sinoite (Si₂N₂O), fluorine incorporated on the oxygen sublattice, charge state +1, Cs symmetry by RPBE at r²SCAN's lattice => average distance between the defect F atom and 2 neighboring Si atoms 1.806 Å